Simulation summary

Crystal  Space group  System  Method  Result
Sr2CoInO5  Cmc21  300 K  r2SCAN+U  median phonon group velocity (heat-carrying modes, κ_max direction) 1.9 km s⁻¹; median heat-carrier lifetime in the most thermally conductive direction 3.2 ps
Tl2MnGeTe4  I-42m  at 300 K  r2SCAN+rVV10  median group velocity of heat-carrying phonons along the direction of lowest thermal conductivity 0.82 km s⁻¹; median relaxation time of heat-carrying phonons along the lowest-κ direction 11 ps
WMoSe3S  P3m1  600 K  r2SCAN+rVV10  median phonon group velocity (heat-carrying modes, κ_max direction) 2.4 km s⁻¹; median heat-carrier lifetime in the most thermally conductive direction 25 ps
Ta2O5  Pmmn  at 300 K  r²SCAN  median phonon group velocity (heat-carrying modes, κ_max direction) 4.6 km s⁻¹; median heat-carrier lifetime in the most thermally conductive direction 2.2 ps
CsNiI3  P63/mmc  at 300 K  r2SCAN+U+rVV10  median group velocity of heat-carrying phonons along the direction of lowest thermal conductivity 1.0 km s⁻¹; median relaxation time of heat-carrying phonons along the lowest-κ direction 7.8 ps
Nd2Ta2O7Cl2  C2/m  600 K  r²SCAN  median phonon group velocity (heat-carrying modes, κ_max direction) 2.5 km s⁻¹; median heat-carrier lifetime in the most thermally conductive direction 3.0 ps
CrPTeS3  C2/m  at 300 K  r2SCAN+rVV10  median phonon group velocity (heat-carrying modes, κ_max direction) 2.3 km s⁻¹; median heat-carrier lifetime in the most thermally conductive direction 28 ps
BaAu2SnS4  C2221  300 K  r2SCAN+rVV10  median phonon group velocity (heat-carrying modes, κ_max direction) 1.1 km s⁻¹; median heat-carrier lifetime in the most thermally conductive direction 14 ps
K3ScSb2O6  P-3m1  300 K  r²SCAN  median group velocity of heat-carrying phonons along the direction of lowest thermal conductivity 1.8 km s⁻¹; median relaxation time of heat-carrying phonons along the lowest-κ direction 7.7 ps
PtP2S6  C2  300 K  r2SCAN+rVV10  median group velocity of heat-carrying phonons along the direction of lowest thermal conductivity 1.6 km s⁻¹; median relaxation time of heat-carrying phonons along the lowest-κ direction 56 ps
VO(AsO4)  P21/c  at 600 K  r2SCAN+rVV10  median group velocity of heat-carrying phonons along the direction of lowest thermal conductivity 2.1 km s⁻¹; median relaxation time of heat-carrying phonons along the lowest-κ direction 6.5 ps
MnTa2S6  C2/m  600 K  r2SCAN+rVV10  median phonon group velocity (heat-carrying modes, κ_max direction) 2.7 km s⁻¹; median heat-carrier lifetime in the most thermally conductive direction 12 ps
iridium(III) bromide  C2/m  300 K  r2SCAN+rVV10  median phonon group velocity (heat-carrying modes, κ_max direction) 1.6 km s⁻¹; median heat-carrier lifetime in the most thermally conductive direction 25 ps
Ruddlesden–Popper KLaTiO4  -  300 K  r²SCAN  median group velocity of heat-carrying phonons along the direction of lowest thermal conductivity 1.8 km s⁻¹; median relaxation time of heat-carrying phonons along the lowest-κ direction 17 ps
boron nitride  P-6m2  600 K  r2SCAN+rVV10  median group velocity of heat-carrying phonons along the direction of lowest thermal conductivity 2.4 km s⁻¹; median relaxation time of heat-carrying phonons along the lowest-κ direction 3.9 ps
Sr3Mn2O7  I4/mmm  at 300 K  r2SCAN+U  median group velocity of heat-carrying phonons along the direction of lowest thermal conductivity 3.1 km s⁻¹; median relaxation time of heat-carrying phonons along the lowest-κ direction 22 ps
RbBi3S5  Pnma  300 K  r2SCAN+rVV10  median phonon group velocity (heat-carrying modes, κ_max direction) 1.2 km s⁻¹; median heat-carrier lifetime in the most thermally conductive direction 6.0 ps
jeppeite (potassium hexatitanate)  -  300 K  r²SCAN  median phonon group velocity (heat-carrying modes, κ_max direction) 2.6 km s⁻¹; median heat-carrier lifetime in the most thermally conductive direction 3.2 ps
AuAsO4  C2/c  at 300 K  r²SCAN  median phonon group velocity (heat-carrying modes, κ_max direction) 2.0 km s⁻¹; median heat-carrier lifetime in the most thermally conductive direction 27 ps
Ge2SbSe3  P21/m  300 K  r2SCAN+rVV10  median phonon group velocity (heat-carrying modes, κ_max direction) 1.5 km s⁻¹; median heat-carrier lifetime in the most thermally conductive direction 6.4 ps
Hf2SeS3  P-3m1  300 K  r2SCAN+rVV10  median group velocity of heat-carrying phonons along the direction of lowest thermal conductivity 1.3 km s⁻¹; median relaxation time of heat-carrying phonons along the lowest-κ direction 85 ps
MnCr2Se3S  Cm  300 K  r²SCAN  median phonon group velocity (heat-carrying modes, κ_max direction) 1.8 km s⁻¹; median heat-carrier lifetime in the most thermally conductive direction 7.8 ps
CaFeGaO4  Cmcm  600 K  r2SCAN+U  median phonon group velocity (heat-carrying modes, κ_max direction) 3.3 km s⁻¹; median heat-carrier lifetime in the most thermally conductive direction 3.7 ps
KCuNpS3  Cmcm  at 300 K  r²SCAN  median phonon group velocity (heat-carrying modes, κ_max direction) 2.1 km s⁻¹; median heat-carrier lifetime in the most thermally conductive direction 16 ps
CaSnI4  C2/m  300 K  r2SCAN+rVV10  median phonon group velocity (heat-carrying modes, κ_max direction) 1.1 km s⁻¹; median heat-carrier lifetime in the most thermally conductive direction 7.3 ps
SrFeRuO6  P312  at 300 K  r2SCAN+U  median phonon group velocity (heat-carrying modes, κ_max direction) 2.3 km s⁻¹; median heat-carrier lifetime in the most thermally conductive direction 8.6 ps
In2Te3  Imm2  at 600 K  r2SCAN+rVV10  median group velocity of heat-carrying phonons along the direction of lowest thermal conductivity 0.86 km s⁻¹; median relaxation time of heat-carrying phonons along the lowest-κ direction 7.5 ps
lithium niobite  R3m  300 K  r²SCAN  median group velocity of heat-carrying phonons along the direction of lowest thermal conductivity 4.2 km s⁻¹; median relaxation time of heat-carrying phonons along the lowest-κ direction 10 ps
Li2PdO2  Immm  at 300 K  r²SCAN  median phonon group velocity (heat-carrying modes, κ_max direction) 3.5 km s⁻¹; median heat-carrier lifetime in the most thermally conductive direction 7.6 ps
RbH3P2O6  P-1  300 K  r²SCAN  median group velocity of heat-carrying phonons along the direction of lowest thermal conductivity 1.1 km s⁻¹; median relaxation time of heat-carrying phonons along the lowest-κ direction 2.0 ps
W3MoSe4S4  P-6m2  at 300 K  r2SCAN+rVV10  median phonon group velocity (heat-carrying modes, κ_max direction) 2.4 km s⁻¹; median heat-carrier lifetime in the most thermally conductive direction 56 ps
BaNi2(PO4)2  R-3  300 K  r2SCAN+U  median phonon group velocity (heat-carrying modes, κ_max direction) 2.3 km s⁻¹; median heat-carrier lifetime in the most thermally conductive direction 5.9 ps